DFT results

DFT (PBE) run on Sr2FeWO6 (strontium iron tungstate) (P21/c) finished: magnetic moment = 0.40 μB per atom